## La$_7$LuNb$_{24}$O$_{72}$ (No. 8)
DFT-r2SCAN results
volume: 14 Å³ per atom

## Fe$_8$Co$_2$Si (101) (No. 12)
DFT-r2SCAN results
work function: 4.0 eV

## NaAlTe$_2$ (No. 140)
derived from HSE06, and from the study of doping limits (r²SCAN, against HSE06's band edges) results
span between the two doping limits: 1.36 eV

## Co$_5$Ga$_6$ (No. 71)
DFT-r2SCAN results
bulk modulus: 153 GPa